DFT results

a-ZrO2/a-Al2O3 interface with a nearby oxygen vacancy (site in the amorphous Al2O3 film, 3.1 Å off interface 2, CN = 3 (Al)) was studied in r2SCAN (remark: one site in one model; a metastable level in HSE06; the defect moves or rebonds away from this site; not converged with the cell's size; a lower structure may be missing; the same calculation in HSE06 missed its lab check), where its transition level above valence band of amorphous ZrO2 (+2/+1) equals 3.97 eV.